- SiH4* dissociation to SiH3* + H* over F-precovered (15.4 nm⁻²), Si-terminated C54-TiSi2(111), simulation cell of 1.36 nm² in the surface plane: RPBE//rev-vdW-DF2 (remark: the surface itself rearranges; the layer rearranges into a lower form than its reference; the layer has a lower arrangement that the search missed; counts from the reactant's rearranged layer; may include a further rebuilding of the surface; the barrier may be too low, as DFT didn't follow the whole path; the reactant is unbound in this method, so this means little) activation barrier from the adsorbed reactant 1.85 eV
- wurtzite-type AlN(0001) layer contacted on both sides by grounded CoAl(110) electrodes, 8 cation planes thick, CsCl-type CoAl strained to fit the film, abrupt single-domain model, polarized from bottom to top, with one N vacancy in the outermost layer at the top interface, one per 42 Å², neutral cell: r²SCAN+rVV10 (remark: not checked against measurements) distance from the emptied site to the nearest N (after relaxation) 2.99 Å, distance from the emptied site to the nearest Co (after relaxation) 2.94 Å, distance from the emptied site to the nearest Al (after relaxation) 1.67 Å